- B3 beryllium monosulfide: r²SCAN volume 14.5 Å³/atom